First-principles data

trigonal Ba2H3Br (P-3m1), +3% shear strain between [11-20] and [1-100] by GW (G0W0 from PBE) => calculated band gap 3.61 eV